| Compound | Space group | Functional | Result |
|---|---|---|---|
| orthorhombic Ba₂Ir₅B₄ | #69 | r²SCAN | dNN(Ir–B) 2.17 Å; dNN(Ba–B) 3.12 Å |
| monoclinic Ba₂CaMnV₂F₁₄ | #15 | r2SCAN+U | dNN(V–F) 1.89 Å; dNN(Mn–F) 2.05 Å; dNN(Ca–F) 2.23 Å; dNN(Ba–F) 2.68 Å |
| rhombohedral RbKV₂Cl₈ | #148 | r2SCAN+U+rVV10 | dNN(V–Cl) 2.23 Å; dNN(K–Cl) 3.14 Å; dNN(Rb–Cl) 3.46 Å |
| Ba5Mg4Zn | P4/mmm | r²SCAN | dNN(Ba–Zn) 3.59 Å; dNN(Ba–Mg) 3.76 Å |
| Eu3In2O7 | Cmc21 | r²SCAN | dNN(In–O) 2.14 Å; dNN(Eu–O) 2.30 Å |
| MnAu4Zn | C2/m | r²SCAN | dNN(Au–Zn) 2.74 Å; dNN(Mn–Au) 2.74 Å |
| orthorhombic K₂MgTe₂ | #72 | r2SCAN+rVV10 | dNN(Mg–Te) 2.80 Å; dNN(K–Te) 3.49 Å |
| Eu2OI2 | Ibam | r2SCAN+rVV10 | dNN(Eu–O) 2.35 Å; dNN(Eu–I) 3.32 Å |
| monoclinic Fe₂MoO₄ | #12 | r2SCAN+U | dNN(Fe–O) 1.87 Å; dNN(Mo–O) 2.11 Å |
| NaYbGeO4 | Pnma | r²SCAN | dNN(Ge–O) 1.73 Å; dNN(Yb–O) 2.17 Å; dNN(Na–O) 2.33 Å |
| monoclinic Y₅HfP₆ | #12 | r²SCAN | dNN(Hf–P) 2.70 Å; dNN(Y–P) 2.79 Å |
| rhombohedral Na₄PrEr₃S₈ | #166 | r²SCAN | dNN(Er–S) 2.73 Å; dNN(Pr–S) 2.83 Å; dNN(Na–S) 2.85 Å |
| cubic ZrZn₄ | #225 | r²SCAN | Zn–Zn nearest-neighbor distance 2.52 Å; dNN(Zr–Zn) 2.72 Å |
| orthorhombic ordered HgI₀.₅Br₁.₅ | #25 | r2SCAN+rVV10 | dNN(Hg–Br) 2.64 Å; dNN(Hg–I) 2.79 Å |
| orthorhombic SrY₅Mg₆ | #71 | r²SCAN | dNN(Y–Mg) 3.28 Å; dNN(Sr–Mg) 3.43 Å |
| Bi3SbO7 | C2221 | r²SCAN | dNN(Sb–O) 1.96 Å; dNN(Bi–O) 2.26 Å |
| tetragonal ordered NiGa₀.₅Al₀.₅ | #123 | r²SCAN | dNN(Ni–Al) 2.48 Å; dNN(Ni–Ga) 2.49 Å |
| monoclinic KHgSbSe₃ | #11 | r2SCAN+rVV10 | dNN(Sb–Se) 2.59 Å; dNN(Hg–Se) 2.67 Å; dNN(K–Se) 3.32 Å |
| tetragonal Nb₄SiB | #124 | r²SCAN | dNN(Nb–B) 2.45 Å; Si–Si nearest-neighbor distance 2.51 Å |
| tetragonal ordered Ta₀.₈Nb₀.₂Rh | #123 | r²SCAN | dNN(Ta–Rh) 2.76 Å; dNN(Nb–Rh) 2.80 Å |
| monoclinic ZnVF₅ | #15 | r2SCAN+U | dNN(V–F) 1.90 Å; dNN(Zn–F) 1.93 Å |
| triclinic NiFe₂V₃(PO₄)₆ | #1 | r2SCAN+U | dNN(P–O) 1.48 Å; dNN(V–O) 1.84 Å; dNN(Ni–O) 1.96 Å; dNN(Fe–O) 2.08 Å |
| tetragonal ThNiPH | #129 | r²SCAN | dNN(Ni–P) 2.33 Å; dNN(Th–H) 2.44 Å |
| CoNi5Ir6 | Immm | r²SCAN | dNN(Ni–Ir) 2.57 Å; dNN(Co–Ir) 2.59 Å |
| BiZnVO5 | P21/c | r²SCAN | dNN(V–O) 1.69 Å; dNN(Zn–O) 1.99 Å; dNN(Bi–O) 2.15 Å |
| hexagonal MgZr₄InC₂ | #187 | r²SCAN | dNN(Zr–C) 2.30 Å; dNN(Zr–In) 3.18 Å; Mg–Mg nearest-neighbor distance 3.35 Å |
| RhPd3B2 | Pm | r²SCAN | dNN(Rh–B) 2.04 Å; dNN(Pd–B) 2.12 Å |
| monoclinic V₂Rh₃Ir₃ | #6 | r²SCAN | dNN(V–Ir) 2.65 Å; Rh–Rh nearest-neighbor distance 2.66 Å; dNN(V–Rh) 2.66 Å |
| rhombohedral YCoRu₂Ga₄ | #166 | r²SCAN | dNN(Co–Ga) 2.43 Å; dNN(Ru–Ga) 2.50 Å; dNN(Y–Ga) 2.98 Å |
| monoclinic BaCu₆Te₆S | #3 | r²SCAN | dNN(Cu–S) 2.26 Å; dNN(Cu–Te) 2.57 Å; dNN(Ba–Cu) 3.66 Å |
| monoclinic Li₂Mg₂US₆ | #12 | r²SCAN | dNN(U–S) 2.54 Å; dNN(Mg–S) 2.58 Å; dNN(Li–S) 2.63 Å |
| cubic LiIn₂GaF₆ | #225 | r²SCAN | dNN(Ga–F) 1.92 Å; dNN(Li–F) 2.18 Å; dNN(In–F) 2.90 Å |